gaseous ScCp2Me by PBE0-D3(BJ) -> shortest centre–ligand Sc–C bond length 2.224 angstrom, maximum centre–ligand Sc–C bond distance 2.473 angstrom, q(Sc) of the central atom, IAO 1.34 e, Q_Bader of the central Sc 1.83 e
gaseous ScCp3, name: tris(cyclopentadienyl)scandium by ωB97X-D3(BJ) -> shortest central atom–ligand distance d(Sc–C) 2.515 angstrom, center-to-ligand d_max(Sc–C) 2.623 angstrom, cyclopentadienyl–scandium–cyclopentadienyl angle 120 degrees